Calculated properties

With r2SCAN+rVV10, we obtain for hexagonal TlZr4Te5 (P-6m2) a mean surface energy of the equilibrium shape of 0.72 J/m², a share of the equilibrium shape on its main form of face of 50 %, a flatness of the equilibrium shape of 2.15, an elongation of the equilibrium shape of 1, a sphericity of the equilibrium shape of 0.83 and a formation energy of a 5 nm particle of -0.780 eV per atom.
With r2SCAN+rVV10, we obtain for monoclinic GeSiTe2Se2 (C2) a volume of 30.4 Å³ per atom.
With r2SCAN meta-GGA, we obtain for rhombohedral ScTi2Mo2Tc2 (R-3m) a volume of 15.8 Å³ per atom.
With r2SCAN meta-GGA, we obtain for the (110) surface of ZrGaAlGe (I-4m2) (remark: perhaps lowered by a distortion) a surface energy of 1.14 J/m².
Calculations on a (10-11)-oriented surface of corundum-type Ga2O3 with r2SCAN meta-GGA yield a surface energy of 1.62 J/m².
Calculations on a neutral V_Cu center in triclinic CuGa3Se5 (P1) (Cu-rich) with r2SCAN+rVV10 yield a formation energy of 0.78 eV.
With r2SCAN meta-GGA, we obtain for CaHf(BO3)2 (R-3) a bulk modulus of 125 GPa.
Calculations on trigonal Nb3In2C2 (P-3m1) with r2SCAN meta-GGA yield a bulk modulus of 157 GPa.
With r2SCAN meta-GGA, we obtain for monoclinic Zr5C4 (C2/m) a magnetic moment of 0.00 μB per atom.
Calculations on the (111) surface of L12 LaPd3 (Pm-3m) with the study of adsorption in HSE06+D4 (starting from r2SCAN's structures) yield an adsorption energy of H by HSE06+D4 of -1.02 eV, an adsorption energy of CO by HSE06+D4 of -1.66 eV and an adsorption energy of H less that of CO by HSE06+D4 of 0.64 eV.
With r2SCAN meta-GGA, we obtain for trigonal V6Au3C4 (P-31m) a volume of 11.8 Å³ per atom.
With r2SCAN+rVV10, we obtain for ZnAl6As4Se4 (P-421m) a magnetic moment of 0.00 μB per atom.
Calculations on GaSb2S4Cl (P21/m) with r2SCAN+rVV10 yield a formation energy of -0.57 eV per atom.
Calculations on hexagonal BaBeGeO4 (P63) with HSE06 hybrid DFT yield a calculated band gap of 5.83 eV.
Calculations on orthorhombic CsCuHgSiS4 (I212121) with HSE06 hybrid DFT yield a magnetic moment of 0.00 μB per atom.
With r2SCAN meta-GGA, we obtain for HfZrAs (I4/mmm) a calculated band gap of 0.00 eV.